Crystal, Space group, System, Functional, Remark, Result
F₂ on W(110) with one threefold-hollow O per two surface W atoms in a (2×1) arrangement, -, "coverage 0.88 per nm², reacted: split into 2 × F (on W), 1 F-F bond opened", r2SCAN+rVV10, -, net atomic (Bader) charge on the original adsorbate atoms -1.44 e; work function change upon adsorption 0.20 eV
"hydroxylated monoclinic (-111) HfO₂ with surface densities of 2.3 × 10¹⁴ cm⁻² terminal OH, 2.3 × 10¹⁴ cm⁻² bridging OH and 2.3 × 10¹⁴ cm⁻² H₂O", -, "C atom (in C5HF6O2; bonded to H and 2 C) of reacted hexafluoroacetylacetone (enol) (split into C5HF6O2 (on Hf) and H (on O)), surface coverage 0.76 nm⁻²", HSE06 ΔSCF on r2SCAN+rVV10 geometries, "its lab check passed, but had no case like this; other products may be lower", "C 1s BE (vs. E_vac of the adsorbate-free surface, one-point calibration to experiment) 289.80 eV"
a Si dangling bond (backed by three Si) with Sb in place of the Si near the interface of Si2N2O on Si(001), -, 1.0 Å into the Si from interface 2, HISS, one site in one model; not checked against measurements, passivation reaction energy (negative if exothermic) exchanging atoms with rhombohedral Sb and Si (Fermi level at mid-gap of Si) -1.07 eV
C, Fd-3m, "Tc on C's site, charge 0, spin 1/2, about D2d symmetry, nucleus: C with 4 C at 1.52 to 1.55 Å, 3.92 Å from the atom with the most spin, mean of 4 alike", r2SCAN on HSE06 geometries, in a test radical the isotropic part was over 25% off the all-electron value, A_iso(¹³C) 4.03 MHz; ¹³C anisotropic hyperfine parameter b (A∥ = a + 2b) 0.80 MHz
pristine Mo(110), -, "one impact of a neutral 50 eV Ar atom, incidence angle 75° from the surface normal, impact parameters 1.79 and 1.24 Å to two top-layer Mo atoms, slab at 0 K, depth measured from the topmost host atom, positive inward", r2SCAN molecular dynamics, "one trajectory, not a mean", substrate kinetic energy Ek at 205.2 fs 0.56 eV
InAl7N8, Cm, "Pd on Al's site, an ordered alloy, on the 2a site with 4 N neighbours at a mean 1.91 Å, with the pure elements as reservoirs", HSE06 hybrid DFT, a hybrid suits this metal reservoir poorly; not checked against measurements, defect formation energy E^f for a mid-gap Fermi level 6.80 eV; lowest-formation-energy charge state at midgap -1 e; ΔEf(q = +1) with the Fermi energy at the VBM 6.06 eV; ΔEf(q = 0) with the Fermi energy at the VBM 6.95 eV; ΔEf(q = -1) with the Fermi energy at the VBM 9.07 eV; ΔEf(q = -2) with the Fermi energy at the VBM 12.21 eV
zinc-blende Si₀.₅Ge₀.₅, -, "Sn–vacancy defect pair (Sn_Ge–V_Si), an ordered alloy, charge +1, spin 1/2, about Cs symmetry, nucleus: Si with 4 Ge at 2.39 to 2.42 Å, 6.01 Å from the atom with the most spin, mean of 2 alike", PBEsol on HSE06 geometries, sensitive to the k-mesh, spin density integrated over the atom's Voronoi cell 0.019 electrons
cubic Y2O3, Ia-3, "Co on Y's site, on the Y site with 6 O neighbours at a mean 2.28 Å, net spin 6 μB at charge +2 and 5 μB at charge +1, in a metastable form at charge +1", DD-r2SCAN, the same atoms are lower as another defect; the spin is unsure; a lower electronic state was found; such values missed their lab check, "classical (Franck-Condon) emission energy for radiative electron capture at charge +2 4.08 eV; E_opt (vertical), electron photoionization to the conduction band from charge +1 6.64 eV"